Calculated properties

DFT (PBEsol) run on Zr3MoCN3 (space group P4/mmm, #123) finished: elastic constant C33 = 653.0 GPa, elastic constant C44 = 132.2 GPa, Poisson's ratio (Hill average) = 0.263, longitudinal speed of sound in a polycrystal = 7.992 km/s, transverse speed of sound in a polycrystal = 4.530 km/s, elastic Debye temperature = 665.2 K
r2SCAN meta-GGA run on HfZrZn12In2 (space group I4/mmm) finished: elastic constant C33 = 100.6 GPa, elastic constant C44 = 19.96 GPa, Poisson's ratio (Hill average) = 0.347, longitudinal speed of sound in a polycrystal = 3.935 km/s, transverse speed of sound in a polycrystal = 1.906 km/s, elastic Debye temperature = 250.0 K
r2SCAN meta-GGA run on Ba6NiZn (space group P-31c, #163) finished: elastic constant C33 = 22.72 GPa, elastic constant C44 = 5.12 GPa, Poisson's ratio (Hill average) = 0.273, longitudinal speed of sound in a polycrystal = 2.191 km/s, transverse speed of sound in a polycrystal = 1.225 km/s, elastic Debye temperature = 108.8 K
DFT (PBEsol) run on InAlPSb (space group P-4m2) finished: elastic constant C33 = 85.49 GPa, elastic constant C44 = 36.26 GPa, Poisson's ratio (Hill average) = 0.288, Vickers hardness (empirical estimate) = 4.435 GPa, longitudinal speed of sound in a polycrystal = 4.672 km/s, transverse speed of sound in a polycrystal = 2.547 km/s
HSE06 hybrid DFT run on Mg2CoAl (space group P6_3/mmc, #194), on the lattice of Mg2PtAl finished: elastic constant C33 = 60.29 GPa, elastic constant C44 = 34.43 GPa, Poisson's ratio (Hill average) = 0.306, longitudinal speed of sound in a polycrystal = 5.292 km/s, transverse speed of sound in a polycrystal = 2.799 km/s, elastic Debye temperature = 357.4 K
r2SCAN meta-GGA run on PdCu5 (space group P-62m, #189) finished: elastic constant C33 = 271.8 GPa, elastic constant C44 = 40.81 GPa, Poisson's ratio (Hill average) = 0.370, longitudinal speed of sound in a polycrystal = 4.851 km/s, transverse speed of sound in a polycrystal = 2.203 km/s, elastic Debye temperature = 322.0 K
HSE12s run on MgCo2B2 (space group I4/mmm, #139) finished: elastic constant C33 = 227.4 GPa, elastic constant C44 = 101.7 GPa, Poisson's ratio (Hill average) = 0.212, longitudinal speed of sound in a polycrystal = 7.403 km/s, transverse speed of sound in a polycrystal = 4.477 km/s, elastic Debye temperature = 696.3 K
r2SCAN meta-GGA run on Mg2Y3Sn (space group P-3m1), on the lattice of Mg2Y3Al finished: elastic constant C33 = 133.4 GPa, elastic constant C44 = 28.83 GPa, Poisson's ratio (Hill average) = 0.265, longitudinal speed of sound in a polycrystal = 4.712 km/s, transverse speed of sound in a polycrystal = 2.663 km/s, elastic Debye temperature = 297.8 K
DFT (PBEsol) run on Hf4Si2CN (space group P-3m1, #164) finished: elastic constant C33 = 323.6 GPa, elastic constant C44 = 147.1 GPa, Poisson's ratio (Hill average) = 0.242, longitudinal speed of sound in a polycrystal = 5.468 km/s, transverse speed of sound in a polycrystal = 3.192 km/s, elastic Debye temperature = 429.0 K
AM05 run on Cs4RbAuO2S (space group P4/mmm, #123) finished: elastic constant C33 = 57.99 GPa, elastic constant C44 = 5.89 GPa, Poisson's ratio (Hill average) = 0.322, longitudinal speed of sound in a polycrystal = 2.775 km/s, transverse speed of sound in a polycrystal = 1.423 km/s, elastic Debye temperature = 145.0 K
DFT (PBEsol) run on Zr6RuSi2 (space group P-62m, #189), on the lattice of Zr6RuGa2 finished: elastic constant C33 = 166.1 GPa, elastic constant C44 = 70.32 GPa, Poisson's ratio (Hill average) = 0.292, longitudinal speed of sound in a polycrystal = 5.409 km/s, transverse speed of sound in a polycrystal = 2.933 km/s, elastic Debye temperature = 361.3 K
DFT (PBEsol) run on ScCu2Al3 (space group P6/mmm, #191) finished: elastic constant C33 = 237.4 GPa, elastic constant C44 = 82.74 GPa, Poisson's ratio (Hill average) = 0.213, longitudinal speed of sound in a polycrystal = 6.869 km/s, transverse speed of sound in a polycrystal = 4.149 km/s, elastic Debye temperature = 548.4 K
r2SCAN+D3(BJ) run on NbS2 (space group P63/mmc), started as P63/mmc finished: elastic constant C33 = 53.50 GPa, elastic constant C44 = 17.44 GPa, Poisson's ratio (Hill average) = 0.221
r2SCAN meta-GGA run on Ir4Cd3Si (space group I4/mmm, #139) finished: elastic constant C33 = 241.6 GPa, elastic constant C44 = 35.52 GPa, Poisson's ratio (Hill average) = 0.386, longitudinal speed of sound in a polycrystal = 4.184 km/s, transverse speed of sound in a polycrystal = 1.802 km/s, elastic Debye temperature = 242.8 K
DFT (PBEsol) run on KBa2O6Br (space group R-3, #148) finished: elastic constant C33 = 126.6 GPa, elastic constant C44 = 42.87 GPa, median energy of the optical transitions = 8.596 eV, Poisson's ratio (Hill average) = 0.366, longitudinal speed of sound in a polycrystal = 4.479 km/s, transverse speed of sound in a polycrystal = 2.060 km/s
DFT (PBEsol) run on RaP2O6 (space group P-31m, #162) finished: elastic constant C33 = 236.8 GPa, elastic constant C44 = 47.52 GPa, Poisson's ratio (Hill average) = 0.273, longitudinal speed of sound in a polycrystal = 6.479 km/s, transverse speed of sound in a polycrystal = 3.622 km/s, elastic Debye temperature = 522.2 K
vdW-DF-cx run on Na2PdCl6 (space group R-3, #148) finished: elastic constant C33 = 22.78 GPa, elastic constant C44 = 9.46 GPa, Poisson's ratio (Hill average) = 0.314
r2SCAN meta-GGA run on Hg2Zn4SeTe5 (space group P3m1, #156) finished: elastic constant C33 = 91.64 GPa, elastic constant C44 = 17.13 GPa, Poisson's ratio (Hill average) = 0.316, longitudinal speed of sound in a polycrystal = 3.375 km/s, transverse speed of sound in a polycrystal = 1.752 km/s, elastic Debye temperature = 188.6 K
PBEsol+D3 run on Al2CS (space group I-42d, #122) finished: elastic constant C33 = 176.5 GPa, elastic constant C44 = 96.25 GPa, Poisson's ratio (Hill average) = 0.260, longitudinal speed of sound in a polycrystal = 8.884 km/s, transverse speed of sound in a polycrystal = 5.062 km/s, elastic Debye temperature = 676.5 K
HSE06 hybrid DFT run on Ti2N2Se (space group P-3m1, #164) finished: elastic constant C33 = 284.8 GPa, elastic constant C44 = 98.31 GPa, Poisson's ratio (Hill average) = 0.288, longitudinal speed of sound in a polycrystal = 7.330 km/s, transverse speed of sound in a polycrystal = 3.998 km/s, elastic Debye temperature = 569.9 K
r2SCAN meta-GGA run on NaZnBiSb (space group I4/mmm, #139) finished: elastic constant C33 = 21.20 GPa, elastic constant C44 = 4.54 GPa, Poisson's ratio (Hill average) = 0.336, longitudinal speed of sound in a polycrystal = 2.524 km/s, transverse speed of sound in a polycrystal = 1.255 km/s, elastic Debye temperature = 137.9 K
HSE06+D3 run on Sr2TeCl2 (space group R-3m) finished: elastic constant C33 = 17.15 GPa, elastic constant C44 = 4.48 GPa, Poisson's ratio (Hill average) = 0.283
HSE06 hybrid DFT run on Na2TiN2 (space group P-3m1, #164) finished: elastic constant C33 = 28.63 GPa, elastic constant C44 = 1.00 GPa, Poisson's ratio (Hill average) = 0.291
HSE06 hybrid DFT run on Ca2YS3 (space group P-3m1, #164) finished: elastic constant C33 = 124.2 GPa, elastic constant C44 = 59.64 GPa, Poisson's ratio (Hill average) = 0.222, longitudinal speed of sound in a polycrystal = 6.437 km/s, transverse speed of sound in a polycrystal = 3.847 km/s, elastic Debye temperature = 451.5 K
HSE06 hybrid DFT run on ordered CsCaP0.5As0.5 (space group P4mm, #99), on the lattice of Cs2Sr2PAs finished: elastic constant C33 = 19.87 GPa, elastic constant C44 = 5.10 GPa, Poisson's ratio (Hill average) = 0.215, longitudinal speed of sound in a polycrystal = 2.875 km/s, transverse speed of sound in a polycrystal = 1.733 km/s, elastic Debye temperature = 166.3 K
DFT (PBEsol) run on HfTiN2O (space group I4mm) finished: elastic constant C33 = 267.8 GPa, elastic constant C44 = 21.46 GPa, Poisson's ratio (Hill average) = 0.383, longitudinal speed of sound in a polycrystal = 6.238 km/s, transverse speed of sound in a polycrystal = 2.720 km/s, elastic Debye temperature = 366.2 K
DFT (PBEsol) run on YRu2Cd3 (space group P6/mmm) finished: elastic constant C33 = 234.2 GPa, elastic constant C44 = 49.62 GPa, Poisson's ratio (Hill average) = 0.354, longitudinal speed of sound in a polycrystal = 4.386 km/s, transverse speed of sound in a polycrystal = 2.086 km/s, elastic Debye temperature = 260.0 K
r2SCAN meta-GGA run on VMnCo6 (space group P-6m2) finished: elastic constant C33 = 561.8 GPa, elastic constant C44 = 124.4 GPa, Poisson's ratio (Hill average) = 0.276, longitudinal speed of sound in a polycrystal = 7.247 km/s, transverse speed of sound in a polycrystal = 4.030 km/s, elastic Debye temperature = 615.5 K
HSE06 hybrid DFT run on Ti2Te (space group P6_3/mmc, #194) finished: elastic constant C33 = 239.3 GPa, elastic constant C44 = 83.39 GPa, Poisson's ratio (Hill average) = 0.262, longitudinal speed of sound in a polycrystal = 5.498 km/s, transverse speed of sound in a polycrystal = 3.122 km/s, elastic Debye temperature = 382.6 K
DFT (PBEsol) run on Zn2SbTi3O8 (space group R-3m, #166) finished: elastic constant C33 = 297.6 GPa, elastic constant C44 = 60.04 GPa, Poisson's ratio (Hill average) = 0.313, longitudinal speed of sound in a polycrystal = 6.516 km/s, transverse speed of sound in a polycrystal = 3.401 km/s, elastic Debye temperature = 503.8 K
r2SCAN meta-GGA run on Sc3HfAg4 (space group P4/mmm, #123) finished: elastic constant C33 = 122.0 GPa, elastic constant C44 = 47.89 GPa, Poisson's ratio (Hill average) = 0.361
PBEsol+D3(BJ) run on KLuO2 (space group P6_3/mmc, #194), at 10 GPa finished: elastic constant C33 = 238.9 GPa, elastic constant C44 = 69.49 GPa, Poisson's ratio (Hill average) = 0.269, longitudinal speed of sound in a polycrystal = 5.753 km/s, transverse speed of sound in a polycrystal = 3.232 km/s, elastic Debye temperature = 450.8 K